First-principles data

crystal; case; theory; remark; quadrupole coupling C_Q of ⁶⁷Zn [MHz]
a-InGaZnO₄ at a low density of 4.75 g/cm³; "Zn atom (bonded to 4 O; 2.89 Å from the defect) at interstitial H (charge +1; as a hydroxyl; nearest metals In at 2.5 Å, In at 2.6 Å, In at 2.7 Å, Zn at 2.9 Å and Ga at 3.2 Å)"; LAK on r2SCAN geometries; "such values missed their lab check; a learned potential made the glass"; 34.0